DFT results

| compound | case | method | remark | result |
|---|---|---|---|---|
| Al substituting for Si at the coincidence interface of C54 TiSi2(001) with bcc Ta(110) | substituting for Si 0.9 Å from the interface plane, one solute atom per 1.18 nm², matched at 6:15 surface cells, rotated by 10.7°, Ta strained by 1.6% and 0.2%, with a the shortest axis and c the longest | r2SCAN meta-GGA | not checked against measurements; an idealized interface, with no sites tried inside the Ta | segregation energy from a substitutional site in bulk TiSi2 (negative if bound) -0.37 eV |
| Ta substituting for Ti at the (113) twin boundary in C54 TiSi2 | one solute atom per 0.72 nm², with a the shortest axis and c the longest | RPBE | not checked against measurements | segregation energy from a substitutional site in bulk TiSi2 (negative if bound) (most stable site) 0.11 eV |
| P substituting for Si at the coincidence interface of C54 TiSi2(001) with Ti-terminated TiN(111) | substituting at Si site lying 3.3 Å from the interface plane, 1 solute per 1.38 nm² of interface area, 7:19 surface unit-cell matching, 4.2° relative rotation, TiN strains -3.1% and -3.6%, a ≤ b ≤ c axis order | r2SCAN meta-GGA | not checked against measurements; an idealized interface, with no sites tried inside the TiN; may not be fully relaxed; the host has moments that may be an artifact; the interface was relaxed in a higher electronic state | segregation energy from a substitutional site in bulk TiSi2 (negative if bound) -0.22 eV |
| P-for-Si substitutional defect at the coincidence heterointerface between C54 TiSi2(001) and Ta-terminated WC-type TaN(0001) | solute density one per 1.38 nm², 7:19 coincidence cell, 4.2° rotation, TaN strained by -1.2% and -1.8%, cell setting with a shortest and c longest | RPBE | not checked against measurements; an idealized interface, with no sites tried inside the TaN | segregation energy from a substitutional site in bulk TiSi2 (negative if bound) (most stable site) -0.66 eV |
| Cl_Ti at the coincidence-site interface between C54 TiSi2(001) and wz-AlN(000-1) terminated by N | solute density one per 0.79 nm², 4:9 coincidence cell, 0.1° rotation, AlN strained by 2.5% and 1.9%, cell setting with a shortest and c longest | r2SCAN meta-GGA | not checked against measurements; an idealized interface, with no sites tried inside the AlN; the solute relaxes over 1 Å off that site | segregation energy from a substitutional site in bulk TiSi2 (negative if bound) (most stable site) -3.04 eV |